Simulation summary

At the ωB97M-V/SMD//B3LYP-D4 level, the first transition state in the aqueous cleavage of the Ge-Ge bond of Ge(OH)3-GeH3 (a cluster model of germanium) by water (helped by H3PO4) (3 further explicit waters, etchant at 1 mol/L, associative path; at this point: Ge-O forms and H transfer) shows a Wiberg index of the scissile Ge–Ge bond to the leaving group of 0.91, an intrinsic atomic orbital partial charge on the central germanium atom of 1.30 e, an IAO-derived partial atomic charge on the Ge being displaced of 0.33 e and a Wiberg bond index (WBI) for the incipient Ge–O bond of 0.21.